First-principles data

Formula  Symmetry  Case  Method  Remark  Result
palladium ruthenium fluoride PdRuF6  P-3  -  SevenNet-0 (machine-learned potential)  -  G_H 15.54 GPa; Young's modulus (Voigt–Reuss–Hill average) 37.53 GPa; frequency of the highest optical mode at Γ in the computed cell 493.4 cm⁻¹; total-energy difference E − E(ordered R-3) 72.86 meV/atom; Poisson's ratio (Hill) 0.208; longitudinal sound velocity v_l (polycrystalline) 2.967 km s⁻¹
LaNiO6Br  P312  on the lattice of LaNiO6I  CHGNet 0.3.0 (machine-learned potential)  -  G_H 30.40 GPa; Young's modulus (Voigt–Reuss–Hill average) 80.96 GPa; elastic constant C11 128.8 GPa; elastic constant C12 64.50 GPa; elastic constant C13 52.95 GPa; elastic constant C33 124.4 GPa
Au4Ni3 intermetallic  Cm  -  PET-OMat-S (machine-learned potential)  -  G_H 29.34 GPa; Young's modulus (Voigt–Reuss–Hill average) 82.80 GPa; Poisson's ratio (Hill) 0.411; longitudinal sound velocity v_l (polycrystalline) 3.557 km s⁻¹; transverse sound velocity v_t of the polycrystalline aggregate 1.384 km s⁻¹; elastic-constant Debye temperature T_D 189.7 K
Fe7Pd intermetallic  I4/mmm  -  SevenNet-0 (machine-learned potential)  -  G_H 35.10 GPa; Young's modulus (Voigt–Reuss–Hill average) 98.22 GPa; elastic constant C11 227.0 GPa; elastic constant C12 116.7 GPa; elastic constant C13 150.2 GPa; elastic constant C33 177.1 GPa
copper yttrium sulfide CuYS2  P-4m2  -  PET-OMat-S (machine-learned potential)  doubtful: the cell is unstable against strain in DFT  G_H 4.52 GPa; Young's modulus (Voigt–Reuss–Hill average) 13.21 GPa; elastic constant C11 97.19 GPa; elastic constant C12 49.51 GPa; elastic constant C13 52.96 GPa; elastic constant C33 55.42 GPa
Cr3HfC2N2  R-3m  -  DFT (r2SCAN)  not the ground state; doubtful  G_H 156.9 GPa; Young's modulus (Voigt–Reuss–Hill average) 386.0 GPa; elastic constant C11 464.4 GPa; elastic constant C12 137.6 GPa; elastic constant C13 125.6 GPa; elastic constant C33 442.8 GPa
ordered LiMg0.5Cd0.5Bi  P-4m2  -  DFT (PBEsol)  -  G_H 19.78 GPa; Young's modulus (Voigt–Reuss–Hill average) 49.99 GPa; elastic constant C11 64.33 GPa; elastic constant C12 17.16 GPa; elastic constant C13 24.75 GPa; elastic constant C33 55.55 GPa
Mg2HgZn2Te5  I-4m2  -  PET-MAD-S 1.6+D3(BJ) (machine-learned potential)  -  G_H 16.77 GPa; Young's modulus (Voigt–Reuss–Hill average) 44.44 GPa; elastic constant C11 69.24 GPa; elastic constant C12 20.92 GPa; elastic constant C13 35.26 GPa; elastic constant C33 58.51 GPa
Fe3Pt2PdNi6  Pmm2  -  EAM (force field)  -  G_H 54.66 GPa; Young's modulus (Voigt–Reuss–Hill average) 147.9 GPa; Poisson's ratio (Hill) 0.353; longitudinal sound velocity v_l (polycrystalline) 4.507 km s⁻¹; transverse sound velocity v_t of the polycrystalline aggregate 2.149 km s⁻¹; elastic-constant Debye temperature T_D 315.4 K
titanium iron nitride Ti2FeN  P6_3/mmc  -  PET-OMat-S (machine-learned potential)  -  G_H 65.47 GPa; Young's modulus (Voigt–Reuss–Hill average) 170.6 GPa; elastic constant C11 296.3 GPa; elastic constant C12 110.5 GPa; elastic constant C13 65.34 GPa; elastic constant C33 240.1 GPa
ZrTiIr intermetallic  Imma  -  PET-MAD-S 1.6 (machine-learned potential)  -  G_H 56.05 GPa; Young's modulus (Voigt–Reuss–Hill average) 147.1 GPa; Poisson's ratio (Hill) 0.312; longitudinal sound velocity v_l (polycrystalline) 4.471 km s⁻¹; transverse sound velocity v_t of the polycrystalline aggregate 2.335 km s⁻¹; elastic-constant Debye temperature T_D 297.7 K
CaTlSbCl6  P312  -  PET-OMat-S (machine-learned potential)  -  G_H 5.15 GPa; Young's modulus (Voigt–Reuss–Hill average) 13.75 GPa; elastic constant C11 27.93 GPa; elastic constant C12 16.71 GPa; elastic constant C13 9.51 GPa; elastic constant C33 12.88 GPa
ordered Ba0.25Ca0.75O  Pm-3m  using the SrCa3O4 cell parameters  PBEsol+D3  -  G_H 73.01 GPa; Young's modulus (Voigt–Reuss–Hill average) 188.2 GPa; elastic constant C11 305.9 GPa; elastic constant C12 70.33 GPa; elastic constant C44 52.47 GPa
HgN4H8Cl2  C2/m  -  PET-OMat-S+D3(BJ) (machine-learned potential)  -  G_H 8.22 GPa; Young's modulus (Voigt–Reuss–Hill average) 21.99 GPa; Poisson's ratio (Hill) 0.338; longitudinal sound velocity v_l (polycrystalline) 3.080 km s⁻¹; transverse sound velocity v_t of the polycrystalline aggregate 1.523 km s⁻¹; elastic-constant Debye temperature T_D 232.5 K
GeP (germanium phosphide)  P-3m1  -  rev-vdW-DF2  -  G_H 32.14 GPa; Young's modulus (Voigt–Reuss–Hill average) 77.35 GPa; elastic constant C11 136.0 GPa; elastic constant C12 29.90 GPa; elastic constant C13 27.35 GPa; elastic constant C33 34.87 GPa
sodium neptunium oxide Na4NpO5  I4/m  -  DFT (r2SCAN)  doubtful  G_H 39.62 GPa; Young's modulus (Voigt–Reuss–Hill average) 96.28 GPa; elastic constant C11 72.75 GPa; elastic constant C12 30.87 GPa; elastic constant C13 41.00 GPa; elastic constant C33 183.4 GPa